Simulation summary

O loss from SeO(OH)2⁺ to give Se(OH)2⁺ in the gas phase
functional: ωB97M-V//ωB97X-D3(BJ)
remark: not checked against measurements
0 K dissociation energy: 2.29 eV

BN [F-43m], interstitial P, in the growth that favours it most, with chemical potentials relative to the elements of 0 eV for P
functional: r2SCAN with HSE06 band edges
remark: a lower state may be missing; an unsure finite-size correction; the guest may have taken a host atom's site; not checked against measurements
energy of formation for net charge +3 with the electron chemical potential at the VBM: 8.01 eV

SiOC(CF3)(CHC(CF3)(O))* → hfac* + Si* on the Ir(211) surface, hfac: hexafluoroacetylacetonate
functional: RPBE//rev-vdW-DF2
E_TS − E_IS, with the adsorbed reactant as initial state: 0.94 eV

gas-phase dissociative ionization e⁻ + NbO(OMe)2 → NbO(OMe)⁺ + OCH3 + 2 e⁻
functional: CCSD(T)//ωB97X-D3(BJ)
remark: not checked against measurements; some of this molecule's thresholds have a large triples correction
thermodynamic energy threshold E_thr at 0 K: 11.91 eV